First-principles data

compound & space group & case & method & Fröhlich scattering fraction for holes in the impurity-free crystal at 600 K [%] & intrinsic hole–polar-phonon scattering rate at 600 K [per ps] & AMSET electrical conductivity at 600 K for a hole concentration of 10¹⁹ cm⁻³ [S/cm] & AMSET thermopower at 600 K for 10¹⁹ cm⁻³ hole doping [μV K⁻¹] \\
\hline
Ga$_{2}$Te$_{5}$ & I4/m, no. 87 & temperature: 600, bands: hse06, carriers: holes, doping: 19 & AMSET without the carriers' screening of phonons (r2SCAN's bands fitted to HSE06's, with spin-orbit coupling) & 87 & 124.7 & 34 & 482 \\